ωB97M-V//ωB97X-D3(BJ) gives the gas-phase dissociative electron attachment e⁻ + SnMe3(NHMe) → SnMe2(NHMe)⁻ + CH3 (remark: not checked against measurements) a thermodynamic energy threshold E_thr at 0 K of 1.21 eV. ωB97M-V//ωB97X-D3(BJ) predicts that the gas-phase dissociative electron attachment e⁻ + GaH2(SiMe3) → GaH2 + SiMe3⁻ (remark: not checked against measurements) has a thermodynamic energy threshold E_thr at 0 K of 2.06 eV.